Calculations on initially clean, siloxane-terminated α-quartz SiO$_2$(0001) with 4.9 O/nm² replaced by Cl (2 Cl per O) (1.44 nm² cell) with r2SCAN+rVV10 (remark: a rebuilt layer, which a real surface needn't reach; from a provisional projection) yield a mean Cl-Si ICOHP (added Cl bonded to 1 Si) of -8.19 eV and a mean Cl-Si bond order ICOBI (added Cl bonded to 1 Si) of 0.92.